First-principles data

[PBEsol+D3(BJ)] ordered Cd0.5Zn0.5Se0.5Te0.5 (space group P1), neutral V_Te defect (site 1 of 4), 32-atom supercell, referenced to the pure elements (remark: doubtful: it includes the strain energy of another functional's geometry): formation energy E_f = 3.5 eV
[hybrid DFT (HSE06)] Ca6As3O2 (space group Fmmm), P_As defect (8-fold site), 1 in every 9 substituted: average DOS within approximately ±0.4 eV of the Fermi level = 0.428 states/eV per atom
[vdW-DF2] Co2Pd3Ni3 (space group Cm), Ag substituting for Pd (next to 2 Co, 5 Ni and 5 Pd), 1 in 9 (remark: doubtful: it includes the strain energy of another functional's geometry): substitutional energy = 0.4 eV
[SevenNet-l3i5 (machine-learned potential)] Fe13Ge3 (space group Pm-3m), Li_Fe defect (site 2 of 4), 1 in every 26 substituted: substitutional energy = 0.7 eV
[DFT (PBEsol)] KO3I (space group P21/m), (010) face, slab thickness = 9.6 Å: conduction band minimum below the vacuum level = 3.0 eV
[hybrid DFT (HSE06)] RhCu2Zn5 (space group C2/m), neutral Rh-on-Zn antisite (next to 4 Rh and 8 Zn), 32-atom cell, from the pure elements (remark: doubtful: it includes the strain energy of another functional's geometry): formation energy E_f = -0.5 eV
[PET-OMat-S (machine-learned potential)] Sc3RhPt3 (space group R-3), Fe_Rh defect (14-fold site), 1 in every 4 substituted: substitutional energy = 1.2 eV
[r2SCAN+D4] ordered Cs1.5Na1.5As (space group R-3m), Si_As defect, 1 in every 8 substituted: net μ_spin per cell = 1 μB, maximum local spin moment = 0.453 μB
[DFT (r2SCAN)] Pb4Cd3S7 (space group Cm): length of lattice vector a = 7.027 Å, b-axis lattice constant = 4.057 Å, cell parameter along the c axis = 23.44 Å
[PBEsol+DMFT] Mn2AuN (space group R-3m), (11-20) face, slab thickness = 8.6 Å: largest lasting magnetic moment of any d shell in the paramagnetic regime = 3.601 μB, maximum equal-time d-shell moment = 3.775 μB
[GAM] Ca4Sn2S3O5 (space group Pm): calculated band gap Eg = 1.1 eV
[DFT (r2SCAN)] Zr2Ta3Si4 (space group P21/c), (010) face, slab thickness = 13.6 Å: electron work function = 3.6 eV
[DFT (LDA)] Ba2CuO3 (space group Immm), Br_O defect (next to 2 Cu), 1 in every 15 substituted (remark: doubtful: it includes the strain energy of another functional's geometry): substitutional energy = 2.9 eV
[DFT (r2SCAN)] Mn2InTaO6 (space group R3), F substituting for O (site 1 of 2), 1 in 24: substitutional energy = 1.2 eV
[HSE06+D3(BJ)] V3S2 (space group I4/mmm), sheet, 2 layers: electron work function = 4.3 eV
[hybrid DFT (HSE06)] Rh3Cu (space group R-3m), (10-10) face, slab thickness = 7.7 Å: average DOS within approximately ±0.2 eV of the Fermi level = 0.721 states/eV per atom
[HSE03] Ru4IrNiAl4 (space group P4mm): average DOS within approximately ±0.4 eV of the Fermi level = 0.568 states/eV per atom
[DFT (r2SCAN)] K2NaCrH6 (space group Fm-3m), (110) face, slab thickness = 11.4 Å: maximum local spin moment = 3.026 μB
[mBEEF] Ti3Co4Cu (space group R-3m), neutral Cu_Ti defect (8-fold site), periodic cell with 32 atoms: average DOS within approximately ±0.4 eV of the Fermi level = 0.570 states/eV per atom
[HSE03] HfZr4CN4 (space group Imm2), (010) face, slab thickness = 9.1 Å: calculated band gap Eg = 0.0 eV
[MACE-MPA-0 (machine-learned potential)] Ta5Ni8 (space group R-3m), (10-11) face, slab thickness = 12.2 Å: E_surf = 2.4 J m-2
[DFT (PBEsol)] Nb3S4 (space group P63/m), Te_S defect (6-fold site), 1 in every 16 substituted: average DOS within approximately ±0.4 eV of the Fermi level = 0.421 states/eV per atom
[DFT (PBEsol)] Zr2Ni2P3 (space group P-1), Fe_Ni defect (site 1 of 2), 1 in every 8 substituted: substitutional energy = 0.2 eV
[DFT (r2SCAN)] TiTa5Pt2 (space group P-4m2): atomic volume = 17 Å³/atom